Computed values

| crystal | symmetry | system | theory | remark | result |
|---|---|---|---|---|---|
| HfZr₃Al₂C₂ | P3m1, no. 156 | neutral Cᵢ defect, periodic cell with 32 atoms | r2SCAN-L | - | density of states N(E) averaged over approximately E_F ± 0.4 eV 0.410 states/eV per atom |
| γ-TiAl | - | Mg_Al defect, 25% Mg doping | SCAN | - | density of states N(E) averaged over approximately E_F ± 0.4 eV 0.870 states/eV per atom |
| BaAg₄As₂ | P4₂/mnm, no. 136 | Se_As defect, substitution level 1/8 | r2SCAN+SOC | - | density of states N(E) averaged over approximately E_F ± 0.4 eV 0.198 states/eV per atom |
| Ta₇Mo | Pmmm, no. 47 | W_Ta defect (site 4 of 5), substitution level 1/28 | r2SCAN+SOC | - | density of states N(E) averaged over approximately E_F ± 0.4 eV 1.099 states/eV per atom |
| TaSn2S3Se3 | P3m1 | - | r2SCAN+D3(BJ) | - | density of states N(E) averaged over approximately E_F ± 0.4 eV 0.233 states/eV per atom |
| CaRhP | P2₁3, no. 198 | C_P defect, substitution level 1/8 | HISS | - | density of states N(E) averaged over approximately E_F ± 0.4 eV 0.252 states/eV per atom |
| Ir₂Ga | P2/m, no. 10 | Co_Ir defect (next to 6 Ga and 7 Ir), substitution level 1/16 | r2SCAN meta-GGA | - | density of states N(E) averaged over approximately E_F ± 0.4 eV 0.557 states/eV per atom |
| Sr₄MoVO₈ | Cmmm, no. 65 | neutral Vac_Sr defect (site 1 of 2), periodic cell with 28 atoms | GGA-PBEsol | - | density of states N(E) averaged over approximately E_F ± 0.4 eV 0.357 states/eV per atom; spin polarization P close to the Fermi level 17.16 %; net magnetic moment of the simulation cell (spin only) 1.538 Bohr magnetons; maximum site-projected spin moment 0.842 Bohr magnetons |
| Sc4SbTe3 | Cmmm | - | optB88-vdW | - | density of states N(E) averaged over approximately E_F ± 0.4 eV 0.732 states/eV per atom |
| Ba₂ScRuO₆ | Fm-3m, no. 225 | La_Ba defect, substitution level 1/6 | r2SCAN meta-GGA | not the ground state | density of states N(E) averaged over approximately E_F ± 0.4 eV 0.167 states/eV per atom; spin polarization P close to the Fermi level -99.56 %; net magnetic moment of the simulation cell (spin only) 8 Bohr magnetons; maximum site-projected spin moment 1.838 Bohr magnetons |
| Sc₂TiSnN | P4/mmm, no. 123 | - | HSE06 hybrid DFT | - | density of states N(E) averaged over approximately E_F ± 0.4 eV 0.645 states/eV per atom |
| Mo₂VReS₈ | Cm, no. 8 | N_S defect (site 6 of 8), substitution level 1/16 | HISS | - | density of states N(E) averaged over approximately E_F ± 0.4 eV 0.198 states/eV per atom |